Computed values

crystal  system  functional  ∠Br–Si–I [deg]  ∠Cl–Si–F [deg]  ∠Cl–Si–I [deg]  ∠F–Si–I [deg]
gaseous SiFClBrI  name: bromochlorofluoroiodosilane  ωB97X-D3(BJ)  111  108  111  109